Simulation summary

Compound & Symmetry & Case & Theory & Cleavage energy [J/m2] \\
\hline
WMoS2Se2 & Pm & sheet, 2 layers & SevenNet-l3i5+D3(BJ) (machine-learned potential) & 0.55 \\
1T-HfSe$_{2}$ & - & 2D slab, 1 ML & PET-OMat-S+D3(BJ) (machine-learned potential) & 0.42 \\
beta-InSe & - & 2D slab, 2-layer slab & MACE-MPA-0+D3(BJ) (machine-learned potential) & 0.29 \\
Bi2 Ge1 Te4 & R$\bar{3}$m & 2D slab, 1 ML & r²SCAN+rVV10 & 0.30 \\
S1 Se1 Ti1 & P6$_{3}$mc & 2D slab, 3-layer slab & optB88-vdW & 0.38 \\
In6 S3 Se2 Te1 & Cm & 2D slab, 1 ML & MACE-MPA-0+D3(BJ) (machine-learned potential) & 0.27 \\
O1 Tl2 & R$\bar{3}$m & 2D slab, 1 ML & r²SCAN+rVV10 & 0.37 \\
Ga1 In1 Se1 Te1 & Cm & 2D slab, 1 ML & PBE+D3(BJ) & 0.31 \\
Mo2 S8 Ta1 W1 & Cm & 2D slab, 2-layer slab & rev-vdW-DF2 & 0.42 \\
As1 I6 Sb1 & R3 & 2D slab, 1 ML & PBE+D3(BJ) & 0.22 \\
Bi1 Sb1 Se1 Te2 & R3m & 2D slab, 1 ML & PET-OMAD-S+D3(BJ) (machine-learned potential) & 0.70 \\
3R-MoS$_{2}$ & R3m & 2D slab, 3-layer slab & PBE+D3(BJ) & 0.55 \\